GGA-PBE run on (110)-oriented orthorhombic PtPdNi₂ surface [No. 47], d_slab = 4.3 Å finished: work function = 5.23 eV
GGA-PBE run on HfSi, (100)-oriented slab, thickness of about 14 Å, with substitution of the outermost Hf by Ti finished: work function = 3.10 eV
GGA-PBEsol run on SnTiSe₄, 2D sheet finished: work function = 5.75 eV
rev-vdW-DF2 run on O1-CoO2 [P-3m1], sheet, 3 layers finished: work function = 7.93 eV
GGA-PBE run on Cu, (0001) film, about 8 Å thick, with Rh for the outermost Cu finished: work function = 5.47 eV
r²SCAN run on (100)-oriented tetragonal IrRh₂Sn surface [No. 139], d_slab = 4.0 Å finished: work function = 4.61 eV
revPBE run on (100)-oriented B31 NiSi surface, d_slab = 10.4 Å finished: work function = 4.62 eV; vs lab value: NiSi (Pnma): work function = 4.82 eV
AM05 run on Co2CSe [Pmn21], (100) surface, 7.0 Å film finished: work function = 5.13 eV
PBEsol+D3(BJ) run on (110)-oriented antifluorite Be₂B surface [No. 225], d_slab = 9.7 Å finished: work function = 4.86 eV
GGA-PBE run on HfTiN2 [P-6m2], (11-20) surface, 9.2 Å film finished: work function = 3.84 eV
GGA-PBE run on RhCo, (100) film, about 8 Å thick ({0001} on the underlying hexagonal axes) finished: work function = 5.05 eV
GGA-PBE run on NiGe, (100)-oriented slab, thickness of about 8 Å, with substitution of the outermost Ge by Al finished: work function = 4.01 eV
r²SCAN run on SrCu2Sb2 [P4/nmm], (100) surface, 9.0 Å film finished: work function = 4.08 eV
GGA-PBEsol run on HfSn2STe5, sheet (remark: doubtful) finished: work function = 5.16 eV
GGA-PBEsol run on YAuZn4 [P6/mmm], (11-20) surface, 8.8 Å film finished: work function = 3.33 eV
GGA-PBE run on (100)-oriented orthorhombic OsB₂ surface, d_slab = 7.2 Å finished: work function = 5.07 eV
GGA-PBEsol run on (001)-oriented monoclinic PdNiSi₂ surface [No. 4], d_slab = 4.6 Å finished: work function = 4.81 eV
GGA-PBEsol run on Al₂Cu, (101)-oriented slab, thickness of about 8 Å, with substitution of the outermost Cu by Zn finished: work function = 4.42 eV
PW91 run on (100)-oriented orthorhombic CoPtGeSi surface [No. 31], d_slab = 7.0 Å finished: work function = 4.61 eV
revPBE run on (001)-oriented C49 TiSi₂ surface [No. 63], d_slab = 8.8 Å finished: work function = 4.23 eV; vs lab value: TiSi2 (Fddd): work function = 3.95 eV
GGA-PBEsol run on Fe₃Ni₂, (0001)-oriented slab, film thickness ~8 Å, {111}-oriented with respect to the parent cubic axes finished: work function = 3.92 eV
GGA-PBE run on (010)-oriented orthorhombic CoCuGaAs surface [No. 31], d_slab = 11.5 Å finished: work function = 4.44 eV
RPBE run on (100)-oriented orthorhombic Ru₂Ir surface [No. 71], d_slab = 5.4 Å finished: work function = 4.25 eV
GGA-PBE run on (110)-oriented tetragonal Mo₃MnAl₂ surface [No. 99], d_slab = 8.7 Å (remark: doubtful) finished: work function = 4.49 eV
GGA-PBEsol run on ReSTe [F-43m], (001) surface, 10.0 Å film finished: work function = 4.67 eV
GGA-PBE run on CdO, (110)-oriented slab, thickness of about 8 Å, with substitution of the outermost Cd by Hg finished: work function = 5.42 eV
LDA run on (10-10)-oriented trigonal Hf₃CN₂ surface [No. 164], d_slab = 11.0 Å finished: work function = 3.99 eV
WC run on (10-10)-oriented hexagonal Mg₂Zn surface [No. 189], d_slab = 9.3 Å finished: work function = 3.09 eV
r2SCAN+rVV10 run on (010)-oriented orthorhombic Hf₂TiN₃ surface [No. 71], d_slab = 8.9 Å finished: work function = 2.24 eV
GGA-PBEsol run on CoCuSi2 [Pmn21], (010) surface, 15.5 Å film finished: work function = 4.78 eV
LDA run on (11-20)-oriented rhombohedral PbGe surface [No. 166], d_slab = 6.9 Å finished: work function = 4.32 eV
GGA-PBE run on Bi₂Sb₂SeTe₅, neutral vacant Te site (site 3 of 5) in a sheet, 20-atom simulation cell (remark: doubtful) finished: work function = 4.55 eV